At the r2SCAN level, a (111) slab of CrIr₃ intermetallic [Pm3̄m] (6.5 Å thick layer) (remark: doubtful) shows a surface energy of 2.58 J m⁻².
At the LAK level, Zn substituting for Hg in CdHgS2 [R3m] (1 in 7) (remark: doubtful: it includes the strain energy of another functional's geometry) shows an energy of substitution of -2.04 eV.
According to r2SCAN, the theta-Al₂Cu (101) surface [I4/mcm] (9.4 Å thick layer) has a mean nearest-neighbour distance of 2.479 Å, a film thickness (nucleus to nucleus) of 8.075 Å and a shortest nearest-neighbor distance of 2.420 Å.
According to rVV10, a sheet of GeAsSe [C2/m] (3 layers) has an ionization energy of 4.85 eV.